Computed values

dehydrated amorphous SiO$_{2}$ with strained, exposed Si sites and 1.4 free OH/nm², O atom (in C3H5O2; bonded to C, and to Si of the surface) of reacted EtCOOH (split into C3H5O2 (on Si) and H (on O)), coverage 0.69 per nm² | PBEsol ΔSCF on r2SCAN+rVV10 geometries (remark: its lab check passed, but had no case like this; one small patch, and a learned potential made the glass; the surface is metastable, as it has a lower form; other products may be lower) | O 1s binding energy (referenced to the vacuum level of the adsorbate-free surface, calibrated to one measured line) 539.08 eV | O 1s CLS relative to the substrate component 0.90 eV
(0001)-oriented α-Al$_{2}$O$_{3}$ with its surface hydroxylated to 15.3 bridging OH per nm², surface O atom (bonded to H and 2 Al, and to Al of the adsorbate; donating 2 H bonds to O; 0.1 Å above the adsorbate-free surface's top heavy atom) beside intact adsorbed AlHMe2, coverage 0.73 per nm² | r2SCAN ΔSCF on r2SCAN+rVV10 geometries (remark: its lab check passed, but had no case like this) | O 1s binding energy (referenced to the vacuum level of the adsorbate-free surface, calibrated to one measured line) 536.50 eV | O 1s CLS relative to the substrate component 2.26 eV | initial-state contribution to the substrate-referenced oxygen 1s binding-energy shift 1.76 eV | final-state (screening) contribution to the O 1s binding energy shift from the substrate line 0.50 eV
amorphous HfO$_{2}$ surface with OH at an areal density of 6.7 nm⁻², O atom (bonded to H and O; accepting an H bond from O, donating an H bond to O) of intact adsorbed H2O2, coverage 0.84 per nm² | HSE06 ΔSCF on r2SCAN+rVV10 geometries (remark: its lab check passed, but had no case like this; one small patch, and a learned potential made the glass; less sure, as electrons probably drifted into a level that the hole pulls down) | O 1s binding energy (referenced to the vacuum level of the adsorbate-free surface, calibrated to one measured line) 538.07 eV | O 1s CLS relative to the substrate component 3.72 eV